Calculated properties

- Ru2CoAl3 in I4/mmm, No. 139, Fe at the Co position, 25% Fe: HSE06 spin polarization near EF -15.45 %, net spin magnetization integrated over the cell 5.541 μ_B, largest atomic spin magnetic moment 3.209 μ_B